[DFT-r2SCAN] tetragonal EuNaInHg (P4/nmm, #129) (remark: doubtful): density of states within about 0.2 eV of the Fermi energy = 0.805 states/eV per atom, spin polarisation in the vicinity of the Fermi level = 31.15 %
[RPBE] rock salt SnS (Fm-3m, #225): E_form = -0.37 eV/atom; vs measured: SnS (Pnma): formation enthalpy = -101.8 kJ/mol (298 K)
[EAM (force field)] rhombohedral CuAl3 (R-3m, #166), +1% biaxial strain in the (11-20) plane: atomic volume = 14.5 Å^3/atom
[DFT-PBEsol] rhombohedral Ag3Au3Pb2 (R3m, #160), on the lattice of Ag3Au3Sn2: density of states within about 0.2 eV of the Fermi energy = 0.268 states/eV per atom
[DFT-PBEsol] trigonal Ti4Al2CN (P-3m1, #164): lattice parameter along the a axis = 3.008 Å, c-axis length = 13.57 Å, ρ_calc = 4.239 g/cc, average distance from each atom to its closest neighbor = 2.267 Å, minimum first-shell distance around Al = 2.830 Å, d_max from Al to its first coordination shell = 3.008 Å; vs measured: Ti2AlC0.5N0.5 (alloy, 211 MAX phase, P63/mmc): density = 4.2 g/cm³
[PBE+U] monoclinic K2Mn3GaO8 (C2/m, #12): lattice parameter along the a axis = 10.86 Å, cell length b = 6.068 Å, c-axis length = 6.173 Å, lattice angle β of the conventional cell = 116.3 deg
[DFT-PBEsol] Ni (Fm-3m) (remark: doubtful): bulk modulus = 228 GPa; vs measured: bulk modulus = 186 GPa (300 K)
[r²SCAN+D3(BJ)] hexagonal InGaS2 (P-6m2, #187): harmonic mean of the directional hole effective masses = 0.411 m₀
[PET-MAD-S 1.6 (machine-learned potential)] TaNb3VN5 (R3m), at 6 GPa: atomic volume = 10.1 Å^3/atom
[DFT-PBE] trigonal GeSi3 (P3m1, #156), -2.4% biaxial strain in the (0001) plane: strain-induced change in total energy = 16.69 meV/atom, average of the two in-plane principal stresses (tension taken as positive) = -5.414 GPa
[EAM (force field)] tetragonal Fe2Pt3Ni3 (P4mm, #99): atomic volume = 12.2 Å^3/atom
[SevenNet-l3i5 (machine-learned potential)] cubic Cs2PtCl6 (Fm-3m, #225), -0.75% uniaxial strain along [001]: strain-induced change in total energy = 0.051 meV/atom, applied uniaxial stress (σ > 0 for tension) = -0.066 GPa
[DFT-PBE] Hf4NbTa5Si6 (P3) (remark: doubtful: the average over energy may be far from the value at the Fermi level itself, and can even change the other way): density of states within about 0.4 eV of the Fermi energy = 0.666 states/eV per atom
[RPBE] hexagonal TiCu (P-6m2, #187), at 2.5 GPa: density of states within about 0.2 eV of the Fermi energy = 1.204 states/eV per atom, average Fermi velocity = 2.685 10⁵ m/s
[DFT-PBE] cubic perovskite NdAlO3 (Pm-3m): computed band gap = 0.00 eV
[DFT-PBE] tetragonal NiMn2Zn (P4/mmm, #123): net magnetic moment μ = 1.79 μB/atom